[DFT-r2SCAN] Ag2Cu7O8 (Cmm2, No. 35): formation energy from the elements = -0.61 eV/atom
[PBE against the same mixture] Ta4MnB5 (Cmcm, No. 63), compare: mixture: PBE energy relative to the mixture of competing phases = 33 meV per atom
[r2SCAN+rVV10] CoMn3Te4 (I-42m, No. 121): volume per atom = 28.0 Å³ per atom
[r2SCAN+rVV10] Cr3O(SeO3)2F5 (P1, No. 1): formation energy from the elements = -1.94 eV/atom
[DFT-r2SCAN] Na4Hg3F13 (P-1, No. 2) (remark: the magnetic order is undecided): magnetic moment per atom = 0.05 Bohr magnetons per atom
[DFT-r2SCAN] La3Ru (Pnma, No. 62): calculated band gap = 0.00 eV
[DFT-r2SCAN] Rb2CoMn2S4 (C222): calculated density = 3.65 g/cm3, signed distance to the hull of all other phases (positive above) = 24 meV per atom, cohesive energy (E_coh) = 3.85 eV/atom
[DFT-r2SCAN] MnNi6Al (P4/mmm, No. 123): calculated density = 8.14 g/cm3, signed distance to the hull of all other phases (positive above) = 8 meV per atom, cohesive energy (E_coh) = 4.65 eV/atom, Fermi-level density of states = 0.49 per eV per atom
[DFT-r2SCAN] Re2N (P63/mmc, No. 194): volume per atom = 11.4 Å³ per atom
[DFT-r2SCAN] Li2Yb8O9 (P-31m, No. 162): calculated band gap = 0.00 eV
[DFT-r2SCAN] MnPtO4 (Cmmm, No. 65): formation energy from the elements = -1.29 eV/atom
[r2SCAN+U] NaCaCrF6 (P6322, No. 182): calculated density = 3.13 g/cm3, signed distance to the hull of all other phases (positive above) = 21 meV per atom
[PBEsol+Gutzwiller] Co2TiIn (Fm-3m, No. 225): ratio of the Gutzwiller effective mass to the band mass = 1.25, Sommerfeld constant per mole of formula units from the Gutzwiller method = 17.2 mJ/(mol K²), single-axis root-mean-square local moment of the most magnetic atom in the Gutzwiller approximation = 1.50 Bohr magnetons
[r2SCAN with spin-orbit coupling in second variation] Rb2TcI6 (Fm-3m, No. 225): r2SCAN magnetic anisotropy constant K = -0.10 MJ/m³, E_MCA per magnetic atom from r2SCAN = -0.221 meV, r2SCAN m_orb at the site with the largest local moment = 0.065 Bohr magnetons
[DFT-r2SCAN] KHgF3 (R3c, No. 161): formation energy from the elements = -2.16 eV/atom
[r2SCAN fit to orders] Li3MnIrO5 (C2/m), transition: Néel: Weiss constant from a fit to ordered spin states = -17 K